WC gives Mg3La3Tl2Ga (P-6, no. 174) (remark: doubtful: it includes the strain energy of another functional's geometry) an E_mix (ref. MgLaTl and MgLaGa, both P-62m) of -1.268 meV/atom.